DFT results

Compound  Symmetry  System  Functional  Remark  Result  measured
monoclinic MgPb<sub>4</sub>S<sub>3</sub>Se<sub>2</sub>  No. 8  -  PBE  -  hole mass (harmonic mean over directions) 0.225 m_e  -
orthorhombic Al<sub>2</sub>BGaN<sub>4</sub>  No. 25  -  r²SCAN  -  hole mass (harmonic mean over directions) 0.713 m_e  -
SnGe3Si2N8  Pm  -1% uniaxial strain along [100]  PBEsol  doubtful  hole mass (harmonic mean over directions) 1.598 m_e  -
Al6PAs5  Pm  -  LDA  -  hole mass (harmonic mean over directions) 0.243 m_e  -
rhombohedral Li<sub>2</sub>O<sub>6</sub>TeZr  No. 146  +0.8% biaxial strain in the (0001) plane  LDA+SOC  -  hole mass (harmonic mean over directions) 2.155 m_e; energy relative to the unstrained cell 0.904 meV/atom; mean in-plane stress, positive in tension 1.765 GPa  -
Sc4InGaN6  C2/m  -1.5% biaxial strain in the (001) plane  PBE  doubtful  hole mass (harmonic mean over directions) 0.402 m_e  -
trigonal MgNi<sub>2</sub>O<sub>3</sub>  No. 164  -2% biaxial strain in the (0001) plane  PBEsol  doubtful: the gap is so narrow that the bands may be inverted  hole mass (harmonic mean over directions) 1.273 m_e  -
cubic indium phosphide  No. 216  -1% uniaxial strain along [111]  RPBE  -  hole mass (harmonic mean over directions) 0.104 m_e; energy relative to the unstrained cell 0.957 meV/atom; uniaxial stress, positive in tension -0.987 GPa  unstrained InP (F-43m): hole mass = 0.64 m_e